crystal; case; theory; remark; adsorbate net charge from Bader analysis [e]; adsorption-induced vacuum level shift [eV]; absolute Hirshfeld spin moment of the adsorbate [μ_B]
NH on low-cristobalite SiO2(101) with OSiMe3 and OH densities of 2.4 and 2.4 per nm², respectively; intact molecule, surface coverage 0.61 nm^-2; r²SCAN+rVV10; "one of several forms of this termination; at best metastable, as a reacted form is lower in r2SCAN+rVV10"; 0.01; -0.04; 1.89